RuSiZr in P-62m, #189, sheared by +4.5% between the [1-100] and [11-20] axes / PBE / density of states within about 0.2 eV of the Fermi level: 0.448 states/eV per atom
GeSiTiZr in Pmmm, #47 / PW91 / density of states within about 0.2 eV of the Fermi level: 0.521 states/eV per atom / mean Fermi velocity: 4.034 10⁵ m/s
AsGaTi6 in P-6m2, #187, +2% (0001) biaxial strain, out-of-plane dimension fixed / LDA / density of states within about 0.2 eV of the Fermi level: 0.951 states/eV per atom
Mo2P4TaW in P3m1, #156 / PW91 / density of states within about 0.2 eV of the Fermi level: 0.813 states/eV per atom
Pd3Bi2AlI2 in I-4m2 / rSCAN / density of states within about 0.2 eV of the Fermi level: 0.346 states/eV per atom
LiErSe2 in R-3m / PBE (remark: doubtful) / density of states within about 0.2 eV of the Fermi level: 3.807 states/eV per atom / spin polarisation near the Fermi level: -97.30 %
Au7Cu3 in C2, #5, +3% (100) biaxial strain, out-of-plane dimension fixed / PBE (remark: doubtful: the k-mesh, or the interpolation on it, may be too coarse) / density of states within about 0.2 eV of the Fermi level: 0.344 states/eV per atom
CoNiSi4Zr2 in Pm, #6 / LDA / density of states within about 0.2 eV of the Fermi level: 0.348 states/eV per atom
SiZr in Cmmm, #65 / SCAN / density of states within about 0.2 eV of the Fermi level: 0.409 states/eV per atom
CMoNTa in P3m1, #156, sheared by +3.6% between the [0001] and [1-100] axes / PBEsol / density of states within about 0.2 eV of the Fermi level: 0.257 states/eV per atom / mean Fermi velocity: 3.613 10⁵ m/s / energy relative to the unstrained cell: 11.47 meV/atom / shear stress: 9.729 GPa
BaSn in Cmcm, #63 / PBE / density of states within about 0.2 eV of the Fermi level: 0.393 states/eV per atom / mean Fermi velocity: 3.318 10⁵ m/s
SmPd2Ga2 in I4/mmm, -1% biaxial strain in the (110) plane / LDA (VWN) / density of states within about 0.2 eV of the Fermi level: 2.372 states/eV per atom / spin polarisation near the Fermi level: 77.69 % / largest spin moment on one atom: 5.591 μB
NbSbTe4 in Cmmm, #65 / r2SCAN / density of states within about 0.2 eV of the Fermi level: 0.397 states/eV per atom
AlIn2N2Sb in Imm2, #44 / PBEsol / density of states within about 0.2 eV of the Fermi level: 0.252 states/eV per atom
Al6Ru3Ti in Amm2, #38 / r2SCAN+rVV10 / density of states within about 0.2 eV of the Fermi level: 0.343 states/eV per atom
SbSnTi6 in P-6m2, #187, 7.5 GPa / r2SCAN / density of states within about 0.2 eV of the Fermi level: 1.087 states/eV per atom